Simulation summary

Formula, Symmetry, Functional, Result
magnesium scandium nitride MgSc₂N, "R-3m, No. 166", DFT (PBEsol), "C13 23.83 GPa; C33 148.9 GPa; C44 36.63 GPa; Drude plasma energy ħω_p averaged over directions 2.951 eV; in-plane Drude plasma frequency 3.345 eV; bare c-axis plasma frequency ωp,c 1.939 eV"
silver copper aluminum oxide AgCu₂AlO₄, "I-42m, No. 121", DFT (PBEsol), "C13 116.3 GPa; C33 104.9 GPa; C44 18.74 GPa; largest single-site spin moment (m_max) 0.590 Bohr magnetons; Poisson's ratio (Hill) 0.401; speed of sound (longitudinal, polycrystalline) 5.195 km/s"
copper zinc chloride Cu₂ZnCl₄, "P-42m, No. 111", AM05, "C13 22.62 GPa; C33 32.89 GPa; C44 17.34 GPa; Poisson's ratio (Hill) 0.321; speed of sound (longitudinal, polycrystalline) 3.296 km/s; speed of sound (shear waves, polycrystal) 1.692 km/s"
Ga₂BP₃, "I-4m2, No. 119", DFT (PBEsol), "C13 69.52 GPa; C33 190.9 GPa; C44 81.38 GPa; Poisson's ratio (Hill) 0.233; Vickers hardness predicted by an empirical model 10.30 GPa; speed of sound (longitudinal, polycrystalline) 7.026 km/s"
Mg₅ZnS₂Te₄, "P3m1, No. 156", DFT (PBEsol), "C13 28.29 GPa; C33 74.97 GPa; C44 10.72 GPa; Poisson's ratio (Hill) 0.349; speed of sound (longitudinal, polycrystalline) 4.100 km/s; speed of sound (shear waves, polycrystal) 1.972 km/s"
rubidium sodium selenide RbNaSe, "P4/nmm, No. 129", DFT (PBEsol), "C13 15.99 GPa; C33 32.43 GPa; C44 10.11 GPa; Poisson's ratio (Hill) 0.274; speed of sound (longitudinal, polycrystalline) 3.244 km/s; speed of sound (shear waves, polycrystal) 1.811 km/s"
intermetallic Sr₂MgZn, "P4/mmm, No. 123", PBEsol+SOC, "C13 19.20 GPa; C33 30.20 GPa; C44 22.48 GPa; Poisson's ratio (Hill) 0.244; speed of sound (longitudinal, polycrystalline) 3.531 km/s; speed of sound (shear waves, polycrystal) 2.054 km/s"
Sc2BiSe, R-3m, hybrid DFT (HSE06), "C13 55.79 GPa; C33 124.7 GPa; C44 59.76 GPa; Poisson's ratio (Hill) 0.248; speed of sound (longitudinal, polycrystalline) 4.495 km/s; speed of sound (shear waves, polycrystal) 2.601 km/s"
chalcopyrite CdSiSb₂, -, DFT (r2SCAN), "C13 40.60 GPa; C33 69.74 GPa; C44 34.90 GPa; Poisson's ratio (Hill) 0.283; speed of sound (longitudinal, polycrystalline) 4.045 km/s; speed of sound (shear waves, polycrystal) 2.224 km/s"
AuGeP, "P3m1, No. 156", hybrid DFT (HSE06), "C13 83.03 GPa; C33 146.8 GPa; C44 16.44 GPa; Poisson's ratio (Hill) 0.393; speed of sound (longitudinal, polycrystalline) 3.761 km/s; speed of sound (shear waves, polycrystal) 1.579 km/s"
Al₂SiTe, "I-42d, No. 122", DFT (LDA), "C13 45.05 GPa; C33 90.24 GPa; C44 38.17 GPa; Poisson's ratio (Hill) 0.282; speed of sound (longitudinal, polycrystalline) 5.416 km/s; speed of sound (shear waves, polycrystal) 2.983 km/s"
intermetallic CaLa₂Zn, "P4mm, No. 99", DFT (PBEsol), "C13 18.36 GPa; C33 43.61 GPa; C44 25.37 GPa; Drude plasma energy ħω_p averaged over directions 3.742 eV; in-plane Drude plasma frequency 3.892 eV; bare c-axis plasma frequency ωp,c 3.422 eV"